First-principles data

formula  space group  functional  result
LiGeF3  R3m  DFT-PBEsol  volume per atom 13.3 A^3/atom
Bi2S2Te  #12  M05-2X  calculated band-gap energy 3.77 eV